First-principles data

## BaF2 (space group Fm-3m), fluorite-type structure
RPBE results
lattice constant a: 6.359 Å
experiment: a = 6.2 Å (cubic, 300 K)

## amorphous-phase Hf₂Si₂O₅N₂, reaction Hf-O + NH3 → Hf-NH2 + H-O of one molecule with one Hf-O bond, for a single Hf–O bond of 2.03 Å chosen as representative, the attacked Hf having 5 O and 1 N nearest neighbours and the leaving O having 1 Si and 2 Hf, at 84° and 131° to the bond
transition-state theory on r2SCAN+rVV10 results
remark: not checked against measurements; a learned potential made the glass; other bonds change too; the search is unsure in glasses with a metal; the attacked bond doesn't fully break; no tunnelling or back reaction
log10 of the rate per bond in s⁻¹ (in equilibrium with the gas at 1 bar, 400 °C): -9.9
log10 of the rate per bond in s⁻¹ (in equilibrium with the gas at 1 bar, 900 °C): -3.6

## amorphous InZnO_x (In/Zn = 2/1), O atom (neighbours Zn at 1.92 Å (which has 4 O), Zn at 2.02 Å (4 O), Zn at 2.05 Å (3 O), In at 2.23 Å (5 O); 2.67 Å from the defect) at interstitial H (charge -1; as H on metal; nearest metals Zn at 1.7 Å, In at 2.1 Å, In at 3.0 Å, Zn at 3.3 Å and In at 3.9 Å)
LAK ΔSCF on r2SCAN geometries results
remark: not checked against measurements; a learned potential made the glass; usually not the lowest form at this charge; without the cell's charged background, about 0.2 eV higher per unit of positive charge
core-level O 1s binding-energy shift (relative to its element's mean in the defect-free film): -0.45 eV

## clean β-Si₃N₄(0001) slab, surface Si atom (bonded to H and 3 N; 0.2 Å below the adsorbate-free surface's top heavy atom) beside reacted H2 (split into H (on N) and H (on Si)), areal coverage of 0.67 per square nanometer
r2SCAN+rVV10 results
remark: the surface is metastable, as it has a lower form; other products may be lower
bond length Si-H: 1.47 Å
shortest bond length Si-N: 1.63 Å
longest bond length Si-N: 1.88 Å